Relaxed structures from a DFT study of interstitial C near the interface of SiO2 on the polar faces of 4H-SiC (model 3)

They can include metastable forms and reference structures, such as a clean host or a free molecule. Learned potentials proposed many of the starting structures, and made any amorphous part.

A periodic cell (C92H8O62Si119, charge -2), relaxed in r2SCAN:
281
Lattice="11.0972 0 0 -0.4268 11.089 0 -0.2774 0.1456 26.3739" pbc="T T T"
C 4.111 4.511 0.618
C 3.271 7.498 0.585
C 0.031 0.067 0.738
C 8.027 0.809 0.667
C 5.019 1.539 0.693
C 1.951 2.199 0.745
C 10.121 3.028 0.719
C 7.114 3.775 0.685
C 1.148 5.237 0.739
C 5.505 9.659 0.669
C 9.289 5.981 0.786
C 6.304 6.721 0.757
C 0.326 8.186 0.783
C 8.505 8.996 0.811
C 2.406 10.424 0.829
Si 3.707 2.767 1.23
Si 9.764 1.278 1.264
Si 6.728 2.037 1.308
Si 0.718 3.513 1.326
Si 8.835 4.255 1.31
Si 5.835 4.997 1.306
Si 2.859 5.757 1.264
Si 8.021 7.218 1.333
Si 5.005 7.957 1.291
Si 4.184 10.894 1.27
Si -0.112 6.469 1.359
Si 2.025 8.669 1.362
Si 10.223 9.461 1.395
Si 7.167 10.201 1.355
Si 1.616 0.557 1.607
C 9.725 1.288 3.193
C 6.72 2.031 3.196
C 3.716 2.771 3.159
C 0.741 3.51 3.221
C 8.848 4.247 3.207
C 5.852 4.992 3.195
C 2.877 5.743 3.177
C -0.103 6.471 3.244
C 8.011 7.227 3.221
C 5.005 7.952 3.192
C 7.162 10.173 3.232
C 4.163 10.898 3.189
C 2.035 8.676 3.252
C 10.173 9.437 3.274
C 1.609 0.554 3.399
Si 6.295 0.307 3.839
Si 8.433 2.52 3.829
Si 5.432 3.265 3.816
Si 2.454 4.011 3.822
Si 7.571 5.485 3.831
Si 4.578 6.227 3.827
Si 6.72 8.443 3.84
Si 3.341 1.057 3.877
Si 0.307 1.803 3.897
Si 10.559 4.747 3.851
Si 1.605 6.955 3.864
Si 9.721 7.707 3.87
Si 3.738 9.179 3.851
Si 0.765 9.896 3.935
Si 8.876 10.663 3.863
C 6.3 0.301 5.734
C 8.436 2.519 5.728
C 5.441 3.263 5.715
C 2.461 4.007 5.726
C 10.571 4.747 5.747
C 7.577 5.483 5.727
C 4.586 6.224 5.724
C 6.722 8.434 5.735
C 3.739 9.18 5.748
C 3.328 1.052 5.763
C 0.32 1.795 5.778
C 1.61 6.958 5.758
C 9.719 7.702 5.762
C 0.761 9.909 5.808
C 8.869 10.655 5.757
Si 6.723 2.03 6.347
Si 5.866 4.99 6.346
Si 1.611 0.56 6.4
Si 9.712 1.292 6.379
Si 3.74 2.78 6.366
Si 0.757 3.521 6.381
Si 8.862 4.25 6.354
Si 2.886 5.727 6.372
Si -0.097 6.472 6.385
Si 8.008 7.207 6.365
Si 5.014 7.943 6.367
Si 2.04 8.678 6.405
Si 10.144 9.422 6.406
Si 7.156 10.155 6.365
Si 4.17 10.901 6.378
C 6.72 2.025 8.227
C 3.732 2.779 8.247
C 8.87 4.253 8.234
C 5.862 4.99 8.231
C 8.013 7.207 8.247
C 1.604 0.561 8.29
C 9.714 1.287 8.254
C 0.759 3.521 8.269
C 2.881 5.729 8.261
C -0.092 6.48 8.274
C 5.009 7.938 8.253
C 2.035 8.68 8.292
C 10.145 9.425 8.294
C 7.156 10.146 8.25
C 4.161 10.898 8.258
Si 7.155 3.758 8.837
Si 10.988 0.064 8.928
Si 8.006 0.788 8.863
Si 5.003 1.542 8.872
Si 2.037 2.29 8.919
Si 10.145 3.01 8.877
Si 4.152 4.495 8.889
Si 1.179 5.246 8.915
Si 9.299 5.983 8.883
Si 6.307 6.717 8.868
Si 3.305 7.444 8.921
Si 0.329 8.201 8.944
Si 8.443 8.922 8.916
Si 5.443 9.663 8.882
Si 2.456 10.408 8.913
C 8 0.775 10.732
C 7.161 3.759 10.698
C 6.315 6.718 10.742
C 10.979 0.07 10.831
C 4.992 1.541 10.752
C 2.039 2.297 10.821
C 10.145 3 10.754
C 4.144 4.496 10.779
C 1.175 5.248 10.812
C 9.317 5.986 10.766
C 3.296 7.439 10.825
C 8.453 8.911 10.82
C 5.439 9.653 10.761
C 2.45 10.415 10.802
C 0.334 8.214 10.861
Si 6.72 2.026 11.293
Si 8.877 4.251 11.326
Si 5.874 4.989 11.315
Si 1.599 0.569 11.437
Si 9.666 1.298 11.431
Si 0.734 3.524 11.421
Si 8.022 7.165 11.435
Si 5.021 7.921 11.391
Si 7.152 10.141 11.385
Si 4.167 10.896 11.39
Si 3.756 2.786 11.471
Si 2.872 5.709 11.481
Si -0.088 6.483 11.474
Si 2.048 8.705 11.491
Si 10.145 9.443 11.511
C 6.715 2.002 13.098
C 8.904 4.26 13.146
C 5.859 4.989 13.125
C 1.598 0.601 13.31
C 9.614 1.306 13.347
C 0.704 3.532 13.298
C 8.031 7.118 13.347
C 5.026 7.885 13.257
C 7.138 10.111 13.25
C 4.184 10.889 13.264
C 3.787 2.789 13.436
C 2.866 5.686 13.434
C -0.061 6.496 13.394
C 2.082 8.736 13.416
C 10.153 9.467 13.462
Si 6.318 0.331 13.767
Si 6.741 8.351 13.837
Si 3.353 1.032 13.912
Si 0.236 1.808 13.851
Si 8.278 2.658 13.884
Si 5.647 3.304 13.908
Si 10.506 4.771 13.915
Si 7.534 5.271 13.906
Si 4.637 6.141 13.87
Si 2.388 3.922 14.044
Si 1.658 7.014 14.04
Si 9.711 7.695 14.013
Si 3.86 9.167 13.966
Si 8.777 10.666 13.989
Si 0.802 10.006 14.061
C 7.156 3.731 15.121
O 6.426 0.512 15.376
O 3.397 0.852 15.521
O 0.083 1.902 15.461
O 10.19 4.846 15.545
O 4.87 5.923 15.473
H 9.687 7.671 15.494
O 6.704 8.206 15.453
O 4.251 9.138 15.585
O 8.463 10.675 15.611
O 2.059 3.644 15.67
O 1.818 7.245 15.66
O 0.986 10.263 15.691
H 7.162 3.714 16.207
Si 7.115 11.106 16.445
Si 1.026 2.66 16.535
Si 5.569 8.727 16.495
Si 2.399 0.154 16.603
Si 10.529 4.927 17.136
Si 4.713 6.017 17.079
Si 1.904 6.797 17.225
O 1.712 1.45 17.331
O 6.375 9.903 17.252
O 7.901 1.25 17.384
O 3.17 5.835 17.439
O 0.603 5.942 17.445
O 0.043 3.476 17.529
O 5.216 7.509 17.499
O 2.72 10.454 17.738
O 5.472 4.825 17.82
O 9.399 5.557 18.117
O 1.95 7.864 18.41
O 5.005 0.368 18.836
Si 7.449 1.591 18.912
O 7.087 3.2 18.933
Si 5.796 4.107 19.245
O -0.419 7.74 19.434
Si 3.002 10.708 19.359
Si 9.774 6.387 19.508
C 6.133 0.58 19.608
O 8.857 1.465 19.747
Si 1.09 8.408 19.699
O 1.393 9.972 19.756
O 4.565 3.261 19.863
O 8.339 6.825 20.103
O 3.82 9.449 20.082
O 3.047 1.016 20.205
O 6.155 5.306 20.272
O 10.511 5.269 20.455
O 6.015 7.958 20.583
Si 6.895 6.633 20.791
Si 3.888 2.196 20.917
O 1.465 7.776 21.175
Si 4.822 8.888 21.186
Si 8.945 1.649 21.329
Si 6.135 0.531 21.407
O 9.315 3.186 21.674
Si 10.317 4.438 21.829
O 2.913 3.072 21.87
O 10.091 0.715 21.996
O 7.544 1.16 21.991
O 4.954 1.532 21.96
O 2.602 5.679 22.133
O 5.456 10.116 22.054
O 3.958 7.907 22.152
Si 2.482 7.282 22.31
O 7.145 6.401 22.385
O 0.604 3.993 22.52
Si 2.197 4.226 22.692
O 9.619 5.438 22.879
O 8.747 9.666 23.256
Si 9.493 11.099 23.419
Si 8.255 6.004 23.462
O 2.015 7.625 23.881
O -0.133 11.051 24.097
O 2.621 4.228 24.285
O 8.719 7.303 24.296
Si 8.086 8.758 24.415
O 9.041 0.847 24.484
O 5.22 4.079 24.631
O 7.666 5.013 24.571
O 6.481 8.631 24.551
O 7.184 2.477 24.665
O 3.973 9.121 24.695
O 5.964 11.136 24.689
O 4.085 6.404 24.774
Si 3.178 7.74 25.042
Si 3.881 4.826 25.122
Si 7.6 1.024 25.184
Si 6.715 3.895 25.207
Si 5.398 9.693 25.178
Si 0.814 0.407 25.546
O 1.355 1.98 25.7
O 8.571 9.446 25.793
O 1.736 10.561 25.779
H 4.75 1.67 25.968
H 9.878 3.195 25.994
H 0.822 5.376 26.014
H 6.046 6.86 26.036
H 9.048 6.145 26.071
H 0.05 8.342 26.059

A periodic cell (C92H8O62Si119, charge -1, net moment 1 μB), relaxed in r2SCAN:
281
Lattice="11.0972 0 0 -0.4268 11.089 0 -0.2774 0.1456 26.3739" pbc="T T T"
C 4.129 4.506 0.595
C 3.255 7.499 0.607
C 0.011 0.06 0.73
C 8.009 0.789 0.66
C 5.016 1.529 0.69
C 1.943 2.192 0.733
C 10.117 3.018 0.725
C 7.13 3.756 0.718
C 1.145 5.228 0.735
C 5.492 9.641 0.684
C 9.287 5.98 0.806
C 6.3 6.707 0.765
C 0.32 8.18 0.784
C 8.493 8.964 0.804
C 2.389 10.419 0.817
Si 3.705 2.76 1.211
Si 9.748 1.268 1.255
Si 6.724 2.022 1.312
Si 0.714 3.504 1.322
Si 8.842 4.248 1.326
Si 5.844 4.98 1.309
Si 2.86 5.746 1.252
Si 4.998 7.943 1.302
Si 7.162 10.181 1.347
Si 4.171 10.885 1.261
Si -0.113 6.465 1.362
Si 8.013 7.205 1.355
Si 2.011 8.67 1.371
Si 10.208 9.45 1.385
Si 1.603 0.551 1.595
C 3.712 2.768 3.149
C 9.716 1.282 3.188
C 6.715 2.021 3.199
C 0.738 3.506 3.218
C 8.85 4.243 3.219
C 5.85 4.985 3.198
C 2.876 5.735 3.169
C -0.104 6.467 3.246
C 8.005 7.218 3.236
C 5 7.944 3.198
C 7.158 10.163 3.226
C 4.155 10.893 3.183
C 2.027 8.676 3.256
C 10.164 9.432 3.268
C 1.601 0.551 3.389
Si 6.291 0.298 3.834
Si 8.43 2.514 3.828
Si 5.426 3.259 3.81
Si 2.45 4.007 3.814
Si 7.568 5.478 3.837
Si 4.575 6.22 3.826
Si 6.714 8.437 3.842
Si 3.332 1.055 3.865
Si 0.3 1.8 3.889
Si 10.559 4.743 3.853
Si 1.604 6.951 3.861
Si 9.717 7.703 3.869
Si 3.733 9.176 3.85
Si 0.755 9.896 3.93
Si 8.869 10.658 3.858
C 6.294 0.299 5.73
C 8.431 2.519 5.728
C 5.435 3.263 5.711
C 2.456 4.008 5.721
C 10.568 4.748 5.747
C 7.572 5.482 5.731
C 4.58 6.224 5.723
C 6.716 8.435 5.736
C 3.733 9.182 5.746
C 3.322 1.053 5.756
C 0.314 1.796 5.771
C 1.607 6.959 5.754
C 9.715 7.704 5.761
C 0.754 9.911 5.805
C 8.863 10.655 5.753
Si 6.718 2.029 6.339
Si 8.859 4.251 6.35
Si 5.86 4.991 6.342
Si 1.605 0.563 6.391
Si 9.708 1.292 6.372
Si 3.735 2.781 6.358
Si 0.753 3.522 6.374
Si 2.882 5.729 6.366
Si -0.1 6.474 6.379
Si 8.003 7.208 6.36
Si 5.008 7.944 6.362
Si 2.035 8.68 6.398
Si 10.138 9.424 6.401
Si 7.151 10.156 6.36
Si 4.165 10.903 6.371
C 9.714 1.291 8.247
C 6.718 2.029 8.221
C 3.731 2.783 8.239
C 8.869 4.258 8.23
C 5.86 4.995 8.227
C 8.012 7.212 8.242
C 5.007 7.944 8.249
C 7.154 10.151 8.246
C 1.603 0.566 8.285
C 0.759 3.524 8.263
C 2.88 5.734 8.256
C -0.093 6.485 8.268
C 2.033 8.687 8.287
C 10.143 9.43 8.291
C 4.16 10.903 8.252
Si 7.154 3.764 8.829
Si 10.987 0.069 8.919
Si 8.006 0.793 8.852
Si 5.001 1.548 8.862
Si 2.038 2.295 8.909
Si 10.144 3.014 8.867
Si 4.15 4.5 8.88
Si 1.178 5.251 8.904
Si 9.298 5.99 8.875
Si 6.306 6.723 8.86
Si 3.304 7.45 8.912
Si 0.328 8.206 8.936
Si 8.441 8.926 8.909
Si 5.442 9.669 8.873
Si 2.456 10.415 8.908
C 8.001 0.784 10.722
C 4.994 1.55 10.744
C 10.146 3.007 10.744
C 7.161 3.77 10.691
C 6.316 6.729 10.736
C -0.115 0.079 10.826
C 2.043 2.306 10.815
C 4.144 4.504 10.771
C 1.174 5.258 10.8
C 9.319 5.996 10.759
C 3.298 7.449 10.817
C 8.454 8.918 10.818
C 5.441 9.665 10.754
C 2.455 10.424 10.8
C 0.338 8.222 10.853
Si 6.721 2.037 11.276
Si 8.88 4.261 11.309
Si 5.873 5 11.301
Si 1.604 0.578 11.43
Si 9.665 1.307 11.416
Si 0.737 3.534 11.405
Si 8.024 7.173 11.428
Si 5.022 7.936 11.38
Si 7.153 10.152 11.374
Si 4.173 10.908 11.385
Si 3.76 2.795 11.46
Si 2.869 5.72 11.464
Si -0.085 6.493 11.463
Si 2.052 8.715 11.483
Si 10.151 9.449 11.498
C 6.717 2.02 13.083
C 8.908 4.275 13.13
C 5.856 5.009 13.116
C 5.029 7.907 13.246
C 7.143 10.128 13.241
C 1.604 0.615 13.309
C 9.613 1.316 13.335
C 0.708 3.546 13.28
C 8.031 7.129 13.349
C 4.2 10.908 13.266
C 3.793 2.803 13.434
C 2.864 5.703 13.413
C -0.057 6.509 13.386
C 2.088 8.75 13.411
C 10.162 9.475 13.444
Si 6.337 0.355 13.77
Si 0.235 1.824 13.831
Si 4.629 6.168 13.846
Si 6.743 8.371 13.83
Si 3.362 1.045 13.908
Si 8.283 2.673 13.856
Si 5.648 3.322 13.884
Si 10.511 4.784 13.9
Si 7.536 5.286 13.879
Si 2.392 3.943 14.023
Si 1.662 7.028 14.034
Si 9.717 7.707 14.005
Si 3.863 9.188 13.961
Si 0.806 10.015 14.046
Si 8.79 10.669 13.967
C 7.163 3.748 15.102
O 6.507 0.581 15.378
O 0.062 1.94 15.435
O 6.709 8.254 15.447
O 3.423 0.846 15.523
O 10.188 4.856 15.53
O 4.822 5.987 15.45
H 9.7 7.69 15.487
O 2.063 3.674 15.65
O 4.248 9.179 15.587
O 8.499 10.635 15.592
O 1.825 7.259 15.659
O 0.993 10.265 15.684
H 7.17 3.733 16.187
Si 7.179 11.109 16.437
Si 1.019 2.692 16.497
Si 5.573 8.771 16.489
Si 2.381 0.183 16.577
Si 10.538 4.921 17.117
Si 4.715 6.083 17.055
Si 1.886 6.833 17.23
O 6.354 9.963 17.246
O 1.685 1.475 17.281
O 8.087 1.194 17.4
O 0.594 5.957 17.433
O 0.06 3.485 17.515
O 3.184 5.925 17.495
O 5.242 7.553 17.489
O 5.544 4.884 17.699
O 2.649 10.582 17.827
O 9.402 5.452 18.136
O 1.838 7.93 18.408
O 7.025 3.124 18.808
Si 7.663 1.638 18.893
Si 5.738 4.044 19.067
O 4.423 3.189 19.419
O 6.62 0.584 19.485
O -0.492 7.569 19.527
Si 2.449 10.824 19.453
Si 9.782 6.157 19.582
Si 0.953 8.322 19.726
O 9.015 1.713 19.772
O 1.072 9.945 19.777
O 4.453 9.047 19.898
O 2.692 1.285 19.958
O 6.022 5.105 20.245
O 8.351 6.463 20.23
C 4.055 10.38 20.162
O 10.592 5.048 20.47
Si 3.785 2.292 20.631
Si 5.957 0.337 21.008
Si 6.963 6.17 20.979
O 6.245 7.57 21.158
O 1.478 7.85 21.189
Si 5.109 8.676 21.347
Si 8.839 1.663 21.386
O 4.944 1.568 21.47
O 3.084 3.278 21.684
O 7.372 1.178 21.783
O 9.31 3.147 21.916
Si 10.428 4.31 21.913
O 5.82 10.018 21.923
O 9.963 0.639 21.983
O 2.525 5.762 22.196
O 3.921 8.014 22.235
O 7.284 5.579 22.445
Si 2.455 7.361 22.367
O 0.736 3.818 22.532
Si 2.293 4.242 22.663
O 9.913 5.451 22.948
O 8.74 9.578 23.278
Si 9.417 11.046 23.417
Si 8.449 5.721 23.526
O 1.941 7.713 23.913
O -0.199 11.061 24.092
O 2.823 4.144 24.216
O 8.543 7.173 24.196
Si 8.019 8.66 24.389
O 8.946 0.816 24.453
O 6.411 8.583 24.547
O 5.441 4.406 24.628
O 6.968 2.399 24.688
O 8.105 4.704 24.721
O 3.91 9.16 24.73
O 5.907 11.082 24.686
O 3.999 6.463 24.763
Si 3.975 4.878 25.1
Si 3.108 7.788 25.074
Si 7.52 0.985 25.173
Si 6.827 3.878 25.247
Si 5.36 9.66 25.198
Si 0.78 0.407 25.531
O 1.335 1.978 25.691
O 8.555 9.311 25.773
O 1.701 10.555 25.77
H 4.76 1.657 25.965
H 9.865 3.202 26.002
H 0.811 5.37 26.009
H 6.043 6.855 26.043
H 9.04 6.15 26.093
H 0.049 8.336 26.06

A periodic cell (C92H8O62Si119, charge +2), relaxed in r2SCAN:
281
Lattice="11.0972 0 0 -0.4268 11.089 0 -0.2774 0.1456 26.3739" pbc="T T T"
C 4.137 4.519 0.584
C 3.256 7.51 0.583
C 0.016 0.062 0.724
C 8.011 0.791 0.66
C 5.02 1.536 0.681
C 1.951 2.191 0.719
C 10.121 3.019 0.72
C 7.137 3.763 0.707
C 1.149 5.23 0.726
C 5.497 9.646 0.662
C 9.29 5.981 0.799
C 6.305 6.716 0.751
C 0.321 8.183 0.775
C 8.493 8.975 0.803
C 2.397 10.427 0.808
Si 3.711 2.771 1.208
Si 2.86 5.753 1.247
Si 9.75 1.273 1.261
Si 6.725 2.031 1.313
Si 0.713 3.51 1.323
Si 8.847 4.253 1.329
Si 5.852 4.99 1.308
Si 5.001 7.948 1.293
Si 4.175 10.896 1.262
Si -0.113 6.468 1.362
Si 8.016 7.21 1.35
Si 2.008 8.674 1.368
Si 10.209 9.453 1.388
Si 7.161 10.186 1.355
Si 1.601 0.556 1.6
C 3.714 2.772 3.141
C 9.718 1.282 3.185
C 6.717 2.024 3.195
C 0.741 3.506 3.212
C 8.852 4.244 3.216
C 5.853 4.989 3.191
C 2.878 5.74 3.159
C -0.102 6.468 3.241
C 8.006 7.221 3.228
C 5 7.948 3.187
C 2.028 8.679 3.248
C 7.155 10.166 3.225
C 4.158 10.895 3.178
C 10.164 9.433 3.264
C 1.603 0.552 3.388
Si 6.289 0.303 3.837
Si 8.428 2.516 3.831
Si 5.427 3.264 3.81
Si 2.451 4.011 3.813
Si 7.568 5.481 3.837
Si 4.575 6.224 3.823
Si 6.712 8.439 3.842
Si 3.733 9.179 3.848
Si 3.334 1.058 3.865
Si 0.298 1.803 3.892
Si 10.558 4.746 3.855
Si 1.603 6.953 3.86
Si 9.716 7.704 3.871
Si 0.753 9.896 3.932
Si 8.866 10.66 3.861
C 6.293 0.299 5.729
C 8.429 2.518 5.726
C 5.434 3.262 5.708
C 2.456 4.008 5.718
C 10.567 4.746 5.745
C 7.571 5.481 5.728
C 4.579 6.223 5.718
C 6.713 8.434 5.733
C 3.732 9.18 5.742
C 3.321 1.053 5.753
C 0.312 1.795 5.771
C 1.606 6.958 5.75
C 9.713 7.702 5.759
C 0.752 9.909 5.803
C 8.86 10.653 5.752
Si 6.717 2.026 6.341
Si 5.859 4.989 6.343
Si 1.605 0.56 6.393
Si 9.707 1.29 6.375
Si 3.735 2.779 6.359
Si 0.753 3.52 6.376
Si 8.859 4.248 6.352
Si 2.882 5.726 6.366
Si -0.1 6.471 6.38
Si 8.002 7.206 6.362
Si 5.007 7.942 6.363
Si 2.035 8.676 6.399
Si 10.137 9.421 6.404
Si 7.149 10.154 6.362
Si 4.164 10.9 6.372
C 9.709 1.288 8.249
C 6.713 2.026 8.223
C 3.726 2.78 8.24
C 8.864 4.255 8.232
C 5.855 4.992 8.228
C 8.006 7.209 8.244
C 5.002 7.94 8.25
C 7.149 10.148 8.248
C 1.598 0.562 8.285
C 0.754 3.521 8.263
C 2.875 5.731 8.255
C -0.098 6.482 8.269
C 2.028 8.683 8.286
C 10.137 9.427 8.292
C 4.155 10.899 8.252
Si 7.149 3.759 8.832
Si 10.983 0.064 8.922
Si 8.002 0.788 8.857
Si 4.997 1.542 8.865
Si 2.035 2.289 8.91
Si 10.141 3.009 8.87
Si 4.147 4.495 8.882
Si 1.175 5.246 8.905
Si 9.294 5.985 8.877
Si 6.301 6.718 8.864
Si 3.301 7.444 8.914
Si 0.324 8.202 8.937
Si 8.436 8.921 8.913
Si 5.438 9.663 8.877
Si 2.452 10.408 8.908
C 7.993 0.778 10.728
C 4.986 1.543 10.748
C 10.14 3.001 10.748
C 7.152 3.764 10.697
C 6.308 6.723 10.742
C 10.973 0.073 10.829
C 2.036 2.299 10.816
C 4.136 4.5 10.775
C 1.166 5.252 10.803
C 9.31 5.991 10.761
C 3.29 7.442 10.822
C 8.444 8.912 10.823
C 5.433 9.658 10.76
C 2.447 10.416 10.801
C 0.328 8.218 10.855
Si 6.711 2.032 11.283
Si 8.87 4.257 11.31
Si 5.863 4.997 11.309
Si 1.595 0.571 11.425
Si 9.656 1.302 11.421
Si 0.73 3.528 11.405
Si 8.013 7.168 11.431
Si 5.012 7.93 11.387
Si 7.143 10.147 11.381
Si 4.163 10.9 11.385
Si 3.752 2.791 11.458
Si 2.86 5.715 11.468
Si -0.096 6.489 11.46
Si 2.041 8.707 11.482
Si 10.136 9.445 11.499
C 6.708 2.01 13.093
C 8.899 4.266 13.134
C 5.845 5.002 13.129
C 1.596 0.603 13.307
C 9.605 1.31 13.347
C 0.704 3.534 13.285
C 5.017 7.896 13.262
C 7.131 10.12 13.254
C 4.185 10.894 13.271
C 3.785 2.795 13.436
C 2.852 5.695 13.426
C -0.071 6.501 13.382
C 8.02 7.121 13.357
C 2.073 8.736 13.417
C 10.142 9.468 13.453
Si 6.319 0.345 13.771
Si 0.23 1.813 13.829
Si 6.732 8.364 13.836
Si 3.353 1.038 13.891
Si 8.274 2.667 13.862
Si 5.64 3.314 13.892
Si 10.507 4.774 13.885
Si 7.527 5.28 13.884
Si 4.615 6.157 13.86
Si 2.387 3.934 14.025
Si 1.639 7.016 14.032
Si 9.704 7.697 14.01
Si 3.845 9.175 13.965
Si 0.784 10 14.024
Si 8.773 10.667 13.983
C 7.155 3.742 15.113
O 6.451 0.556 15.391
O 0.089 1.902 15.445
O 3.407 0.852 15.524
O 10.214 4.832 15.523
O 4.788 5.969 15.479
H 9.692 7.675 15.494
O 6.696 8.254 15.462
O 4.211 9.151 15.609
O 8.465 10.659 15.62
O 2.071 3.66 15.668
O 1.766 7.24 15.673
O 0.961 10.248 15.678
H 7.165 3.734 16.198
Si 7.122 11.087 16.439
Si 2.333 0.189 16.512
Si 1.02 2.686 16.497
Si 5.547 8.745 16.488
Si 10.529 4.892 17.102
Si 4.669 6.068 17.074
Si 1.825 6.838 17.236
O 1.667 1.452 17.315
O 6.298 9.948 17.278
O 7.955 1.166 17.461
O 0.067 3.468 17.528
O 0.543 5.958 17.501
O 5.233 7.533 17.519
O 3.141 5.973 17.552
O 5.448 4.845 17.762
O 2.558 10.578 17.824
O 9.346 5.377 18.094
O 1.745 7.962 18.423
Si 7.596 1.627 18.94
O 6.967 3.113 18.954
Si 5.659 4.034 19.132
Si 2.001 10.865 19.299
O 4.401 3.078 19.495
Si 9.712 6.085 19.525
O 10.459 7.544 19.515
O 6.554 0.581 19.657
Si 0.784 8.282 19.7
O 0.745 9.946 19.7
O 8.959 1.653 19.808
C 4.212 9.267 19.751
O 2.622 1.182 20.026
O 3.303 9.985 20.112
O 8.274 6.316 20.184
O 5.879 5.112 20.323
O 10.614 5.057 20.418
Si 3.731 2.208 20.683
Si 6.906 6.159 20.976
O 6.287 7.653 21.03
O 1.429 7.904 21.149
Si 6.237 0.571 21.255
Si 5.134 8.673 21.344
Si 8.967 1.727 21.417
O 4.823 1.307 21.474
O 3.076 3.184 21.754
O 5.677 10.119 21.798
O 9.373 3.204 21.892
Si 10.458 4.4 21.892
O 9.999 0.638 21.999
O 7.465 1.349 21.959
O 2.549 5.76 22.1
O 3.885 8.026 22.09
Si 2.407 7.35 22.319
O 0.745 3.894 22.529
O 7.208 5.701 22.482
Si 2.311 4.26 22.666
O 9.868 5.539 22.869
O 8.71 9.602 23.262
Si 9.435 11.043 23.45
Si 8.426 5.768 23.528
O 1.961 7.714 23.857
O -0.18 11.042 24.096
O 2.835 4.192 24.203
O 8.558 7.198 24.232
O 8.958 0.845 24.442
Si 8.008 8.678 24.393
O 6.392 8.595 24.464
O 5.453 4.412 24.609
O 5.936 11.079 24.642
O 6.967 2.397 24.682
O 8.115 4.693 24.671
O 4.016 6.483 24.724
O 3.918 9.166 24.672
Si 3.999 4.902 25.103
Si 3.117 7.797 25.057
Si 7.532 0.991 25.187
Si 6.836 3.882 25.242
Si 5.361 9.667 25.185
Si 0.79 0.404 25.541
O 1.357 1.975 25.685
O 8.503 9.362 25.765
O 1.723 10.567 25.766
H 4.763 1.665 25.956
H 9.87 3.201 25.996
H 0.812 5.369 26.001
H 6.05 6.857 26.029
H 9.05 6.143 26.087
H 0.045 8.338 26.051
